Computed values

Formula  Space group  Case  Method  Remark  Result
Zr₄SnSe₆Te₄  No. 156  -  rev-vdW-DF2  -  electronic DOS in a window of about ±0.4 eV centered on the Fermi energy 0.300 states/eV per atom
2H-BaNiO3  P63/mmc  +2% biaxial strain in the (0001) plane, other dimensions held  HSE06  doubtful  effective mass of electrons 1.45 m_e